r²SCAN run on hexagonal HfNbGaC (hafnium niobium gallium carbide) [No. 186] finished: surface energy of the lowest termination of the easiest face = 1.99 J/m², work function of the lowest termination of the easiest face = 3.99 eV
HSE run on stannite silver zinc tin sulfide finished: computed least direct gap = 1.34 eV, computed band gap with spin-orbit coupling = 1.33 eV
the study of doping limits (r²SCAN+rVV10, against HSE06's band edges) run on orthorhombic Hg₂CdTe₃ (mercury cadmium telluride) [No. 44] finished: p-type doping limit above the valence-band top = -0.31 eV, n-type doping limit below the conduction-band bottom = -0.42 eV
r²SCAN run on triclinic YBi₇Zn₁₆V₈O₄₈ [No. 1] finished: bulk modulus = 86 GPa